Simulation summary

[r2SCAN meta-GGA] GeBiSbTe4, Sn substituting for Bi in a sheet, 1 in 4: lattice constant a = 4.291 Å, lattice constant b = 7.461 Å, height between the outermost atoms = 10.94 Å, mean distance from the doped site to its 6 nearest neighbours = 3.100 Å, change in area per atom = -0.498 %
[LDA+SOC] Al1 Ca1 Ga3(100) slab in I4mm, #107, 10.8 Å slab: work function = 4.09 eV
[r2SCAN meta-GGA] Au1 Fe1 Pt2, (11-20)-cut slab, about 8 Å thick, with silver in place of the outermost gold: calculated band gap = 0.00 eV
[r2SCAN meta-GGA] Al1 Cr4 V1 in P4/mmm, #123 (remark: doubtful): magnetic moment = 0.41 μB/atom
[rVV10] As1 Ga4 N2 P1 in Pmm2, #25, point defect O_N, 12.5% O substitution: calculated gap between filled and empty levels = 0.000 eV
[r2SCAN meta-GGA] Pb5 Se3 Te2 in Immm, #71: formation energy = -0.59 eV/atom
[DFT (PBEsol)] Ag1 Ni2 Pd1 Sc4 in R-3m, #166: density of states within about 0.4 eV of the Fermi level = 0.757 states/eV per atom
[PET-OMat-S (machine-learned potential)] Ge1 La1 Ni2 Sb1 in P4/nmm, #129 (remark: without LO-TO splitting): highest zone-center phonon = 237 cm-1
[r2SCAN meta-GGA] PtSiS, (100) film, about 9 Å thick, with O for the outermost S: electron affinity = 4.88 eV
[DFT (PBEsol)] UNCl in P4/nmm: largest spin moment on one atom = 1.949 μB
[r2SCAN meta-GGA] Te1 Ti3 in Pm-3n, #223: volume = 17.4 Å³/atom
[PBE0] K2HgTe2 in Ibam, Bi substituting for Te, 1 in 12: calculated widest gap near the Fermi level = 1.612 eV, calculated gap between filled and empty levels = 1.612 eV, net spin moment of the cell = 1 μB, largest spin moment on one atom = 0.397 μB